Computed values

formula; system; functional; smallest-magnitude principal value of the ¹⁴N hyperfine tensor [MHz]; ¹⁴N principal hyperfine coupling constant (middle by magnitude) [MHz]; ¹⁴N hyperfine A-tensor eigenvalue with the largest absolute value [MHz]; core spin-polarisation contribution to the ¹⁴N Fermi contact term [MHz]
beta-silicon nitride; Pt at the Si position, charge -3, spin 1/2, about C1 symmetry, nucleus: N with 3 Si at 1.72 to 1.77 Å, 3.13 Å from the atom with the most spin; hybrid DFT (HSE06); 5.70; 5.72; 10.4; -1.36